formula & space group & system & functional & lowest Γ-point phonon frequency excluding acoustic modes (imaginary reported as negative) [cm^-1] \\
\hline
K2Na2MgZn3P4 & Fmm2 & +3% uniaxial strain along [100] & PBEsol & 93.28 \\
ordered NiSn$_{1.25}$Ge$_{0.75}$ & P$\bar{4}$3m & - & PBEsol & 57.41 \\
CaZnSn intermetallic & P6$_3$mc & at 1.5 GPa & r²SCAN & 93.57 \\
indium tin sulfide (In$_2$SnS) & I$\bar{4}$2d & - & PBEsol & 36.73 \\
Al$_7$PAs$_4$Sb$_2$ & R3m & - & PBEsol & 33.72 \\
TiCo3B & Pm-3m & - & BEEF-vdW & 134.8 \\
potassium calcium bismuth arsenide (K$_2$Ca$_2$BiAs) & P4mm & - & PBEsol & 43.78 \\
C$_2$N$_2$ & Pbca & at 2 GPa & HSE06+D3 & 58.59 \\
TiSiC$_2$ & P$\bar{4}$m2 & - & r²SCAN & 149.2 \\
NbNi$_3$ intermetallic & Pm$\bar{3}$m & - & PBEsol & 166.3 \\
FeSi-type PtAl & - & - & MEAM (force field) & 99.05 \\
Ba$_2$AuIn$_3$ intermetallic & Cm & at 4 GPa & PET-OMat-S (machine-learned potential) & 49.68 \\